DFT results

compound & space group & theory & number of electrons in occupied 4p states per Ge atom & occupied Ge 4p band center relative to the Fermi level [eV] \\
\hline
YScGe & P$\bar{6}$2m & r2SCAN & 3.4 & -2.33 \\